Computed values

formula	space group	method	remark	result
TiSiO4	F-43m	DFT-LDA	-	modulus of rigidity (Hill average) 25.68 GPa; VRH-averaged elastic modulus E 71.97 GPa; elastic constant C11 144.6 GPa; elastic constant C12 110.4 GPa; elastic constant C44 33.77 GPa
Cd2Hg4Se5S	Cm	GGA-PBEsol	-	modulus of rigidity (Hill average) 14.33 GPa; VRH-averaged elastic modulus E 39.40 GPa; max. Γ phonon freq. (computed cell) 264.2 1/cm; excess enthalpy over a mechanical mixture of Cmc21 CdHg2S3 and Cmc21 CdHg2Se3 -0.629 meV atom⁻¹; ν_H 0.375; polycrystalline longitudinal sound velocity 3.159 km/s
Mg2Cd3Se3S2	Cm	PET-OMat-S (machine-learned potential)	-	modulus of rigidity (Hill average) 16.51 GPa; VRH-averaged elastic modulus E 44.42 GPa; max. Γ phonon freq. (computed cell) 327.3 1/cm; excess enthalpy over a mechanical mixture of Cm Mg2Cd3Se5 and Cm Mg2Cd3S5 5.609 meV atom⁻¹; ν_H 0.346; polycrystalline longitudinal sound velocity 4.075 km/s
YSc4	I4/mmm	MACE-MPA-0 (machine-learned potential)	-	modulus of rigidity (Hill average) 25.55 GPa; VRH-averaged elastic modulus E 65.17 GPa; elastic constant C11 88.78 GPa; elastic constant C12 16.05 GPa; elastic constant C13 40.72 GPa; elastic constant C33 62.92 GPa
CaOCl	C2/m	GGA-PBEsol	-	modulus of rigidity (Hill average) 9.15 GPa; VRH-averaged elastic modulus E 23.12 GPa; ν_H 0.263; polycrystalline longitudinal sound velocity 3.350 km/s; transverse sound velocity v_t of the polycrystalline aggregate 1.901 km/s
ZrV3C4	Pm-3m	GFN1-xTB (tight binding)	-	modulus of rigidity (Hill average) 119.1 GPa; VRH-averaged elastic modulus E 305.4 GPa; elastic constant C11 492.6 GPa; elastic constant C12 104.4 GPa; elastic constant C44 84.91 GPa; ν_H 0.282
LaIrAl	P-62m	SevenNet-0 (machine-learned potential)	-	modulus of rigidity (Hill average) 20.90 GPa; VRH-averaged elastic modulus E 58.88 GPa; elastic constant C11 124.6 GPa; elastic constant C12 85.85 GPa; elastic constant C13 102.1 GPa; elastic constant C33 159.3 GPa
Ge2TeSe	Pm	PET-OMAD-S (machine-learned potential)	-	modulus of rigidity (Hill average) 23.54 GPa; VRH-averaged elastic modulus E 59.50 GPa; max. Γ phonon freq. (computed cell) 157.7 1/cm; excess enthalpy over a mechanical mixture of R3m GeTe and R3m GeSe 21.43 meV atom⁻¹; ν_H 0.264; polycrystalline longitudinal sound velocity 3.520 km/s
Tl2PBi	I-42d	MACE-MPA-0 (machine-learned potential)	-	modulus of rigidity (Hill average) 8.03 GPa; VRH-averaged elastic modulus E 22.40 GPa; elastic constant C11 45.93 GPa; elastic constant C12 32.45 GPa; elastic constant C13 30.36 GPa; elastic constant C33 40.25 GPa
PdNi2Sn4	R-3m	MACE-MPA-0 (machine-learned potential)	-	modulus of rigidity (Hill average) 36.62 GPa; VRH-averaged elastic modulus E 96.44 GPa; elastic constant C11 130.1 GPa; elastic constant C12 69.66 GPa; elastic constant C13 63.11 GPa; elastic constant C33 137.6 GPa
Mg2Zn3S4Se	I-4m2	GGA-PBEsol	-	modulus of rigidity (Hill average) 24.14 GPa; VRH-averaged elastic modulus E 64.63 GPa; elastic constant C11 110.8 GPa; elastic constant C12 32.18 GPa; elastic constant C13 56.05 GPa
Zr3PtCu2Al3	P-62m	EAM (force field)	doubtful: it relaxed to a cell whose proportions differ from the given one's by over 8%	modulus of rigidity (Hill average) 20.88 GPa; VRH-averaged elastic modulus E 58.98 GPa; elastic constant C11 142.6 GPa; elastic constant C12 108.9 GPa; elastic constant C13 100.4 GPa; elastic constant C33 117.1 GPa
Sc2Ag3	I4/mmm	PET-OMat-S (machine-learned potential)	-	modulus of rigidity (Hill average) 30.62 GPa; VRH-averaged elastic modulus E 81.46 GPa; elastic constant C11 97.75 GPa; elastic constant C12 75.95 GPa; elastic constant C13 64.04 GPa; elastic constant C33 116.0 GPa
Cu3InRh2O6	C2/m	PET-OMAD-S (machine-learned potential)	-	modulus of rigidity (Hill average) 38.09 GPa; VRH-averaged elastic modulus E 105.8 GPa; max. Γ phonon freq. (computed cell) 688.4 1/cm; excess enthalpy over a mechanical mixture of R-3m CuRhO2 and R-3m CuInO2 16.20 meV atom⁻¹; ν_H 0.389; polycrystalline longitudinal sound velocity 5.523 km/s
CsRbN3I	P4212	PET-MAD-S 1.6 (machine-learned potential)	-	modulus of rigidity (Hill average) 9.07 GPa; VRH-averaged elastic modulus E 22.81 GPa; max. Γ phonon freq. (computed cell) 2121 1/cm; excess enthalpy over a mechanical mixture of P4/mbm Rb2N3I and P4/mbm Cs2N3I 6.007 meV atom⁻¹; ν_H 0.257; polycrystalline longitudinal sound velocity 2.722 km/s
MgHgPb2As3P	P1	GGA-PBEsol	-	modulus of rigidity (Hill average) 18.62 GPa; VRH-averaged elastic modulus E 49.53 GPa; ν_H 0.330; polycrystalline longitudinal sound velocity 3.357 km/s; transverse sound velocity v_t of the polycrystalline aggregate 1.690 km/s; elastic Debye temperature θ_D 184.7 K
IrPt	P4/nmm	PET-OMAD-S (machine-learned potential)	-	modulus of rigidity (Hill average) 132.2 GPa; VRH-averaged elastic modulus E 346.4 GPa; elastic constant C11 533.9 GPa; elastic constant C12 170.6 GPa; elastic constant C13 227.8 GPa; elastic constant C33 427.9 GPa
ordered In0.2Ga0.8Sb	I-4m2	PET-OMat-S+D3(BJ) (machine-learned potential)	-	modulus of rigidity (Hill average) 25.91 GPa; VRH-averaged elastic modulus E 65.86 GPa; elastic constant C11 86.78 GPa; elastic constant C12 20.10 GPa; elastic constant C13 36.65 GPa; elastic constant C33 70.44 GPa
YNi3Si2	Cmmm	PET-OMat-S (machine-learned potential)	-	modulus of rigidity (Hill average) 76.25 GPa; VRH-averaged elastic modulus E 195.7 GPa; ν_H 0.283; polycrystalline longitudinal sound velocity 6.265 km/s; transverse sound velocity v_t of the polycrystalline aggregate 3.445 km/s; elastic Debye temperature θ_D 476.2 K
YScPdZn	Amm2	PET-OMat-S (machine-learned potential)	-	modulus of rigidity (Hill average) 21.95 GPa; VRH-averaged elastic modulus E 60.02 GPa; ν_H 0.367; polycrystalline longitudinal sound velocity 4.175 km/s; transverse sound velocity v_t of the polycrystalline aggregate 1.914 km/s; elastic Debye temperature θ_D 232.1 K
RbNa2TeH	P4/mmm	MACE-MPA-0 (machine-learned potential)	-	modulus of rigidity (Hill average) 11.85 GPa; VRH-averaged elastic modulus E 30.53 GPa; elastic constant C11 41.50 GPa; elastic constant C12 30.11 GPa; elastic constant C13 6.33 GPa; elastic constant C33 49.43 GPa
NbMoN	P31m	MACE-MPA-0 (machine-learned potential)	-	modulus of rigidity (Hill average) 75.70 GPa; VRH-averaged elastic modulus E 206.8 GPa; elastic constant C11 385.4 GPa; elastic constant C12 204.2 GPa; elastic constant C13 208.9 GPa; elastic constant C33 311.4 GPa
Ta5Pt3	Cmmm	PET-MAD-S 1.6 (machine-learned potential)	-	modulus of rigidity (Hill average) 48.38 GPa; VRH-averaged elastic modulus E 134.6 GPa; ν_H 0.391; polycrystalline longitudinal sound velocity 3.824 km/s; transverse sound velocity v_t of the polycrystalline aggregate 1.618 km/s; elastic Debye temperature θ_D 212.9 K
FrCdI2Cl	P4/mmm	GGA-PBEsol	-	modulus of rigidity (Hill average) 12.43 GPa; VRH-averaged elastic modulus E 32.27 GPa; max. Γ phonon freq. (computed cell) 199.6 1/cm; ν_H 0.298; polycrystalline longitudinal sound velocity 2.771 km/s; transverse sound velocity v_t of the polycrystalline aggregate 1.485 km/s
HfTi4VN6	P4/mmm	PET-OMAD-S (machine-learned potential)	-	modulus of rigidity (Hill average) 153.8 GPa; VRH-averaged elastic modulus E 386.4 GPa; elastic constant C11 464.1 GPa; elastic constant C12 221.6 GPa; elastic constant C13 108.8 GPa; elastic constant C33 570.2 GPa
TaWCu2	Pm	EAM (force field)	-	modulus of rigidity (Hill average) 57.89 GPa; VRH-averaged elastic modulus E 150.5 GPa; ν_H 0.300; polycrystalline longitudinal sound velocity 3.827 km/s; transverse sound velocity v_t of the polycrystalline aggregate 2.047 km/s; elastic Debye temperature θ_D 277.4 K
MgSc2CSn	P4/mmm	SevenNet-0 (machine-learned potential)	-	modulus of rigidity (Hill average) 42.81 GPa; VRH-averaged elastic modulus E 111.8 GPa; elastic constant C11 176.9 GPa; elastic constant C12 53.43 GPa; elastic constant C13 63.87 GPa; elastic constant C33 150.4 GPa
NaGaGeBrCl5	P1	GGA-PBEsol	-	modulus of rigidity (Hill average) 7.51 GPa; VRH-averaged elastic modulus E 19.91 GPa; ν_H 0.326; polycrystalline longitudinal sound velocity 3.075 km/s; transverse sound velocity v_t of the polycrystalline aggregate 1.563 km/s
MgPb2SnS4	C2/m	GGA-PBEsol	-	modulus of rigidity (Hill average) 31.36 GPa; VRH-averaged elastic modulus E 80.35 GPa; ν_H 0.281; polycrystalline longitudinal sound velocity 4.098 km/s; transverse sound velocity v_t of the polycrystalline aggregate 2.262 km/s
In5N2AsSb2	Cm	PET-MAD-S 1.6 (machine-learned potential)	-	modulus of rigidity (Hill average) 27.57 GPa; VRH-averaged elastic modulus E 72.70 GPa; ν_H 0.318; polycrystalline longitudinal sound velocity 4.061 km/s; transverse sound velocity v_t of the polycrystalline aggregate 2.096 km/s; elastic Debye temperature θ_D 241.0 K
NaLi3O2	Pn-3m	PBEsol+D3(BJ)	-	modulus of rigidity (Hill average) 26.85 GPa; VRH-averaged elastic modulus E 72.20 GPa; max. Γ phonon freq. (computed cell) 619.7 1/cm; ν_H 0.344
GaAl2Te3	C2/m	PET-OMAD-S+D3(BJ) (machine-learned potential)	-	modulus of rigidity (Hill average) 18.47 GPa; VRH-averaged elastic modulus E 46.13 GPa; ν_H 0.249